First-principles data

AlN (space group P63mc), wurtzite structure, in compression along [10-10], other stresses relaxed; r²SCAN; stiffness of the softest long-wavelength acoustic mode at 12% compressive strain: 32.9 GPa